r2SCAN+rVV10 run on cubic lanthanum hexaboride (LaB6) [Pm-3m], neutral boron monovacancy, 28-atom cell finished: mean density of states in a window of roughly ±0.4 eV centred on EF = 0.162 states/eV per atom
LDA run on trigonal hafnium ditelluride (HfTe2) [P-3m1], indium on the hafnium site, 1 in 9 finished: mean density of states in a window of roughly ±0.4 eV centred on EF = 0.327 states/eV per atom
TPSS run on orthorhombic AgCuInPt [Pmmm] finished: mean density of states in a window of roughly ±0.4 eV centred on EF = 0.357 states/eV per atom
GGA-PBE run on cubic Be4NiSi [F-43m], neutral beryllium-on-nickel antisite defect, 24-atom cell finished: mean density of states in a window of roughly ±0.4 eV centred on EF = 0.233 states/eV per atom